Simulation summary

[optB88-vdW//rev-vdW-DF2] reaction Al(N(CH3)2)(Cp)* → Al(Cp)* + N(CH3)2* on Al-terminated D023-ZrAl3(110) (remark: this method puts whole depositions too far uphill): energy of reaction with all species adsorbed separately = -0.07 eV
[optB88-vdW//rev-vdW-DF2] NiI₂* → NiI* + I* on the Al-terminated Ni₂Al₃(101̄1) surface (remark: this method puts whole depositions too far uphill): energy of reaction with all species adsorbed separately = -0.06 eV
[rev-vdW-DF2] the reaction ScCl3* + Si* → ScCl2* + SiCl* on Sc/Si-terminated ScSi(010) (axes c < a < b) (remark: this method puts whole depositions too far uphill; a bond is so stretched that an adsorbate may be little more than its pieces): energy of reaction with all species adsorbed separately = 1.80 eV
[optB88-vdW//rev-vdW-DF2] *CHC(CF₃)(O)O → *CHC(CF₃)O + *O over Ir(100) (remark: not checked against measurements): energy of reaction with all species adsorbed separately = -0.62 eV
[r²SCAN+rVV10] fluorinated rutile SnO₂(110) slab with 9.3 surface F per nm², ligand transfer F* + AlCl2(CH3) → Cl* + AlFCl(CH3), which hands Cl to a top Sn atom (originally bonded to 5 O and 1 F), 1.29 nm² supercell (remark: not checked against measurements; sensitive to the slab's thickness; the product has a lower form): reaction energy from the separated reactants to the separated products = 1.29 eV, E_des(product) = 3.07 eV
[r²SCAN+rVV10] amorphous ZrSiO₄ network, reaction Si-O + H2 → Si-H + H-O of one molecule with one Si-O bond, attack at Si with 4 O nearest neighbors, breaking a typical 1.65 Å bond to O, which has 1 Si and 2 Zr neighbors and bond angles of 98° and 139° with that bond (remark: this method missed its lab check on reaction energies; a learned potential made the glass; the search is unsure in glasses with a metal; the attacked bond doesn't fully break): ΔE_rxn (vs. free molecule + empty glass, negative = favourable) = 1.81 eV
[r²SCAN+rVV10//rev-vdW-DF2] splitting of adsorbed SiBrI into adsorbed SiI and one bromine adatom on the silicon-terminated (210) face of HfSi (axis lengths b < c < a) (remark: not checked against measurements): energy of reaction with all species adsorbed separately = -0.22 eV
[rev-vdW-DF2//r²SCAN+rVV10] amorphous SiO₂ surface with an OH density of 4.1 nm⁻², reaction O-H* + O-GeH3* → (O)2GeH2* + H2 (later ligand exchange; following O-H* + Ge2H6 → O-GeH3* + GeH4; the grafted Ge is bonded to one O of the surface; GeH3 = germyl), 1.45 nm² supercell (remark: not checked against measurements; one patch of a glass that a learned potential made): reaction energy to separated products at the most favorable site found = 0.11 eV
[HSE06-D3(BJ)//r²SCAN+rVV10] otherwise clean InN(10-10), reaction OH* + H* → O* + H2(g) (elimination from an adsorbed fragment; the group's H leaves with the other site's H) at two bonded surface atoms (In-OH and N-H), 1.61 nm² cell (remark: not checked against measurements; the surface rearranged as it relaxed): reaction energy to separated products at the most favorable site found = 4.55 eV
[r²SCAN+rVV10//rev-vdW-DF2] surface reaction SiF₃N(CH₃)₂* → SiF₂N(CH₃)₂* + F* over ZrSi₂(021), Si-terminated, axes c < a < b (remark: not checked against measurements): energy of reaction with all species adsorbed separately = -0.80 eV
[rev-vdW-DF2//r²SCAN+rVV10] LiF (100), ligand transfer F* + Si(CH3)3(OCH3) → OCH3* + SiF(CH3)3, which hands OCH3 to a top Li atom (originally bonded to 5 F), 1.18 nm² supercell (remark: not checked against measurements; a surface atom is also pulled from its site; the product has a lower form): reaction energy from the separated reactants to the separated products = 2.40 eV, E_des(product) = 0.93 eV
[RPBE//rev-vdW-DF2] dissociation of adsorbed Si₂H₆ into SiH₃SiH₂* and H* on Si-terminated WSi₂(112) (tetragonal phase) bearing 4.0 N(CH₃)₂ per nm², supercell area of 1.24 nm² (remark: not checked against measurements): energy of reaction with all species adsorbed separately = -0.05 eV
[RPBE//rev-vdW-DF2] surface reaction CH₃N(CH₃)CHCH_ads → CH₃N(CH₂)CHCH_ads + H_ads on CoSi₂(110), Co/Si termination (remark: not checked against measurements): energy of reaction with all species adsorbed separately = 0.68 eV
[r²SCAN+rVV10//rev-vdW-DF2] the reaction Ir(C2H4)2(Cp)* → Ir(cyclo[CCHCHCHCH])(C2H4)2* + H* on Si-terminated IrSi(011) (axes b < a < c) (remark: this method puts whole depositions too far uphill; an adsorbate's ring lies on the surface, and has nearly left its metal): energy of reaction with all species adsorbed separately = -0.95 eV
[rev-vdW-DF2 on r²SCAN+rVV10 geometries] amorphous SiOₓ with x = 1.75 (modelled as Si40O70), reaction Si-O + H2 → Si-H + H-O of one molecule with one Si-O bond, at one 1.63 Å bond picked as typical, with the attacked Si bonded to 3 O and 1 Si, and the leaving O to 2 Si at an angle of 144° to the bond (remark: the same calculation in r2SCAN+rVV10 missed its lab check on reaction energies; the glass is a bond-switching model): ΔE_rxn (vs. free molecule + empty glass, negative = favourable) = 1.58 eV
[rev-vdW-DF2//r²SCAN+rVV10] amorphous Si2N2O with 1.7 NH2, 3.4 OH and 3.4 NH per nm², etch step (*N)(*O)2Si(NH2) + HF(g) + H2O(g) → (*O)2SiF(NH2) + *NH + H2O(g) (HF breaking the Si-N back bond, with H2O as the proton's relay), at the Si that starts bonded to O at 1.63, O at 1.64, N at 1.71 and N at 1.72 Å, whose 1.72 Å bond breaks, 1.18 nm² cell (remark: not checked against measurements; its edge-sharing tetrahedra may be unusually reactive; one patch of a glass that a learned potential made; one site of one small amorphous model; the surface is metastable, as it has a lower form): reaction energy from separated reactants to separated products = -0.53 eV, reaction energy before product desorption (relative to isolated reactants) = -1.09 eV, E_des of the gaseous product = 0.55 eV
[HSE06-D3(BJ)//r²SCAN+rVV10] bare β-Ga2O3(010), etch step HCl(g) → Cl (on 2 Ga) + H (on 1 O) (HCl splitting its H-Cl bond, starting over Ga and O), 1.37 nm² cell (remark: not checked against measurements; the surface is metastable, as it has a lower form): energy change on forming the product from the separated reactants = -2.44 eV, ΔE of the same dissociation, separated reactants to lowest-energy product found, bonding not necessarily as in the equation = -2.76 eV
[HSE06-D3(BJ)//r²SCAN+rVV10] uncovered monoclinic ZrO₂ (1̄11), etch step *OH + *OH → *O + H2O(g) (H2O forming from OH and a neighbouring OH; once the site has reacted with 2 HCl), 1.33 nm² supercell (remark: not checked against measurements; other bonds change too; the initial surface may have a lower form): ΔE to separated products, best site found = 1.39 eV
[optB88-vdW//rev-vdW-DF2] Si₂H₆* → 2 SiH₃* reaction on silicon-terminated Mo₃Si(110) carrying a 3.7 nm⁻² PF₃ precoverage, supercell area of 1.35 nm² (remark: not checked against measurements; the layer rearranges into a higher form than its reference, and a lower one may exist): energy of reaction with all species adsorbed separately = -0.36 eV
[rev-vdW-DF2//r²SCAN+rVV10] GaF₃(011̄2), fivefold site, ligand transfer F* + HCl → Cl* + HF, which hands Cl to a top Ga atom (originally bonded to 5 F), 2.01 nm² supercell (remark: not checked against measurements; the ligand ends on another atom): ΔE (most strongly bound state found → separated products) = 1.20 eV
[r²SCAN+rVV10//rev-vdW-DF2] the reaction SiIOCH(CH3)2* → SiOCH(CH3)2* + I* on Si/Ti-terminated C54-TiSi2(131) (axes a < b < c) (remark: not checked against measurements): energy of reaction with all species adsorbed separately = -0.26 eV
[r²SCAN+rVV10//rev-vdW-DF2] reaction CO* → C* + O* on Mo(110) precovered with 2.3 acac per nm², 1.75 nm² cell, acac: acetylacetonate (remark: not checked against measurements; the layer has a lower arrangement that the search missed): energy of reaction with all species adsorbed separately = -2.05 eV
[optB88-vdW//rev-vdW-DF2] reaction MoH₂* + H* → MoH* + H₂* on Si-terminated Mo₅Si₃(110) (remark: this method puts whole depositions too far uphill): energy of reaction with all species adsorbed separately = 0.91 eV
[r²SCAN+rVV10//rev-vdW-DF2] elementary step CH₃CH(CH₃)N* → CH₃C(CH₃)N* + H* on the Al/Cu-terminated θ-CuAl₂(101) surface (remark: not checked against measurements): energy of reaction with all species adsorbed separately = 0.26 eV
[HSE06-D3(BJ)//r²SCAN+rVV10] H-terminated Ge(110) (one H per surface Ge atom), etch step (*Ge)(*GeH)2GeH + Br(g) → (*Ge)(*GeH)2Ge• + HBr(g) (Br• taking H), cell area 1.36 nm² (remark: not checked against measurements; other bonds change too; without the halogen atom's spin-orbit coupling): reaction energy from separated reactants to separated products = -0.80 eV, reaction energy before product desorption (relative to isolated reactants) = -1.14 eV
[RPBE//rev-vdW-DF2] *CFO → *CO + *F over Rh(100) (remark: not checked against measurements): energy of reaction with all species adsorbed separately = -0.92 eV
[optB88-vdW//rev-vdW-DF2] surface reaction CH₃C(C)CH₂_ads → CH₃C(C)CH_ads + H_ads on RuAl(110), Al/Ru termination (remark: not checked against measurements): energy of reaction with all species adsorbed separately = 0.03 eV
[optB88-vdW//rev-vdW-DF2] reaction Hf(N(CH3)2)3(NH3)* → Hf(N(CH3)2)3(NH2)* + H* on Hf/N-terminated HfN(100) (remark: this method puts whole depositions too far uphill): energy of reaction with all species adsorbed separately = -1.97 eV
[RPBE//rev-vdW-DF2] carbon-depositing step CHCHCCHC* → CHCHCCH* + C* on aluminum-terminated NiAl(100) (remark: not checked against measurements): energy of reaction with all species adsorbed separately = -0.46 eV
[HSE06-D3(BJ)//r²SCAN+rVV10] clean α-Al₂O₃(11̄02) surface, etch step *AlCl2 + HCl(g) → *AlCl2-Cl + H (on 1 Cl) (HCl splitting its H-Cl bond; once the site has reacted with 2 HCl), cell area 1.22 nm² (remark: not checked against measurements; other bonds change too; the product isn't quite the equation's): energy change on forming the product from the separated reactants = -0.35 eV
[r²SCAN+rVV10//rev-vdW-DF2] dissociation of surface-bound SiI₂N(C(CH₃)(NCH₃))(CH₃) into surface-bound N,N'-dimethylacetamidinate (Me-amd) and SiI₂ on Ni/Si-terminated NiSi(010) (axes b < a < c), Me-amd: N,N'-dimethylacetamidinate (remark: not checked against measurements): energy of reaction with all species adsorbed separately = -0.97 eV
[rev-vdW-DF2] the reaction Co(CO)2(NO)* → Co(CO)2* + NO* on Co(0001) (remark: this method puts whole depositions too far uphill; a ligand is bound by another atom than usual): energy of reaction with all species adsorbed separately = -0.17 eV